DFT results

With rev-vdW-DF2, we obtain for adsorbed cyclo-C(C)CHCHC(CC)CHCH on the (0001) surface of ruthenium a shortest bond from adsorbate C to surface Ru of 2.01 Å and a longest C-C bond length within the adsorbate of 1.48 Å. With rev-vdW-DF2, we obtain for HfCp2Me2 adsorbed on bare RuO2(110) (undissociated, 0.85 molecules/nm²) (remark: at best metastable, as a reacted form is lower in r2SCAN+rVV10) a shortest bond from adsorbate C to surface Ru of 2.53 Å.